According to rev-vdW-DF2, WO2(CH3)Cl adsorbed on W(110) (remark: some starts fell apart, so it may be short-lived) has a longest W-O bond length in the adsorbate of 1.92 Å.